{"compound": "underdense amorphous InGaZnO4 of density 4.75 g/cm³", "system": "O atom (neighbours Ga at 1.80 Å (which has 4 O), Zn at 1.91 Å (4 O), In at 2.10 Å (5 O)), pristine, quenched model 2, 1 eV broadening, energies calibrated against the measured ZnO peak", "method": "LAK with a full core hole on r2SCAN geometries", "remark": "such values missed their lab check; a learned potential made the glass", "O K-edge absorption onset at a cross section of 0.25 Mb [eV]": 531.82, "centroid energy of the O K-edge absorption spectrum between 528 and 548 eV [eV]": 538.64, "1st peak energy in O K-XANES (of 2 peaks) [eV]": 533.8, "hν at the 2nd of 2 O K-edge absorption maxima [eV]": 544.9}